First-principles data

intermetallic Zr2ZnSn3 [Pmma, no. 51], spin-paired calculation / DFT-r2SCAN / enthalpy of formation: -0.39 eV per atom
intermetallic HfFe [Pm-3m, no. 221] / DFT-r2SCAN / enthalpy of formation: -0.13 eV per atom
Ga3In28BO48 [P-1, no. 2] / DFT-r2SCAN / enthalpy of formation: -1.83 eV per atom
ZnSb2Te4 [R-3m, no. 166] / r2SCAN+D4 / enthalpy of formation: -0.17 eV per atom
Ni32B24N [C2, no. 5], spin-paired calculation / DFT-r2SCAN / enthalpy of formation: -0.23 eV per atom
bismuth platinum selenide (BiPtSe) [P2_13, no. 198] / r2SCAN+rVV10 / enthalpy of formation: -0.39 eV per atom
mercury zinc telluride (Hg2ZnTe3) [Cc, no. 9] / r2SCAN+rVV10 / enthalpy of formation: -0.28 eV per atom
lutetium tantalum oxide (Lu3TaO7) [C222_1, no. 20] / DFT-HSE06 / enthalpy of formation: -3.49 eV per atom
Ca6Si2O [P2_1/c, no. 14] / DFT-r2SCAN / enthalpy of formation: -1.02 eV per atom
cadmium scandium oxide (CdSc2O4) [Fd-3m, no. 227] / DFT-r2SCAN / enthalpy of formation: -3.11 eV per atom
silver gold sulfide (AgAuS2) [C2/m, no. 12] / vdW-DF3-opt2 / enthalpy of formation: -0.08 eV per atom
bismuth palladium telluride (BiPd2Te3) [P2_1, no. 4] / DFT-r2SCAN / enthalpy of formation: -0.32 eV per atom
Ti3ZrCa4Si4O20 [P-1, no. 2] / DFT-r2SCAN / enthalpy of formation: -3.35 eV per atom
Bi11Sr8PO38 [P2, no. 3] / r2SCANh / enthalpy of formation: -1.61 eV per atom
Y2TiSnO7 [Imma] / r2SCANh / enthalpy of formation: -3.27 eV per atom
chalcopyrite-type zinc tin antimonide / DFT-r2SCAN / enthalpy of formation: -0.11 eV per atom
rubidium gallium selenide (Rb3GaSe3) [C2/m, no. 12] / r2SCAN+rVV10 / enthalpy of formation: -1.26 eV per atom
intermetallic RhCuAl2 [Fm-3m, no. 225] / DFT-r2SCAN / enthalpy of formation: -0.67 eV per atom
scandium platinum germanide (Sc6Pt5Ge) [P2/m, no. 10] / DFT-r2SCAN / enthalpy of formation: -1.20 eV per atom
calcium bismuth oxide (CaBi2O4) [C2/m, no. 12] / DFT-HSE06 / enthalpy of formation: -1.67 eV per atom
scandium indium nitride (Sc2InN) [P6_3/mmc, no. 194], spin-paired calculation / r2SCAN+rVV10 / enthalpy of formation: -1.38 eV per atom
intermetallic W15Mo16Mn [F-43m, no. 216] / DFT-r2SCAN / enthalpy of formation: 0.01 eV per atom
barium scandium oxide (Ba3Sc4O9) [R-3, no. 148] / DFT-r2SCAN / enthalpy of formation: -3.52 eV per atom
Cu2MgP2O8 [P1, no. 1] / r2SCAN+U+rVV10 / enthalpy of formation: -2.15 eV per atom
bismuth vanadium nitride (BiV47N24) [Cm, no. 8] / DFT-r2SCAN / enthalpy of formation: -1.00 eV per atom
titanium molybdenum nitride (Ti5MoN6) [C2/m, no. 12] / DFT-r2SCAN / enthalpy of formation: -1.68 eV per atom
alpha-titanium nitride bromide / r2SCAN+D4 / enthalpy of formation: -1.65 eV per atom
intermetallic Co5Ni [P-62m, no. 189] / DFT-r2SCAN / enthalpy of formation: 0.01 eV per atom
Tb4AgGa12 [Im-3m] / DFT-r2SCAN / enthalpy of formation: -0.56 eV per atom
LiGaGe-type lithium zinc antimonide / DFT-HSE06 / enthalpy of formation: -0.46 eV per atom
lutetium molybdenum oxide (LuMoO4) [P-1, no. 2] / DFT-r2SCAN / enthalpy of formation: -2.83 eV per atom
lutetium vanadium oxide (Lu2V2O7) [C2/m, no. 12] / r2SCAN+rVV10 / enthalpy of formation: -3.25 eV per atom